Calculated properties

Calculations on hexagonal LiNa2K7Te in #187 with r2SCAN yield a bulk modulus B_0 of 5 GPa.
Calculations on Pb2Bi2Te2Se2S in P-3m1 with HSE06+D3 yield a formation energy from the elements of -0.45 eV/atom.
With r2SCAN, we obtain for monoclinic NiCoZr2GeSb in #11 a bulk modulus B_0 of 143 GPa.
Calculations on trigonal In3O2 in #164 (wavelength: 633, thickness: 10) with PBEsol, for the best-conducting or the mean polarisation yield a lowest plasmon energy ħω_p (highest-conductivity or averaged polarization) of 4.71 eV.